When TaNbZnNi (P4mm) is calculated with LDA, the computed band gap is 0.0 eV.